We ran DFT-r2SCAN on an O atom (bonded to 2 In and 2 Ga; 3.41 Å from the defect) at an O vacancy (charge +2; the missing O was bonded to 1 In, 1 Ga and 2 Zn; nearest metals Ga at 1.9 Å, In at 2.1 Å, Zn at 2.5 Å, Zn at 2.5 Å and In at 3.7 Å) in non-crystalline InGaZnO₄ formed by cooling at 3 kelvin per picosecond (remark: not checked against measurements; a learned potential made the glass; without the cell's charged background, about 0.2 eV higher per unit of positive charge; with the core hole its sign may differ) and found that its initial-state ΔBE(O 1s) vs. the O mean in the defect-free film is 0.00 eV and its defect-induced initial-state shift in the O 1s binding energy of the same atom is 0.04 eV.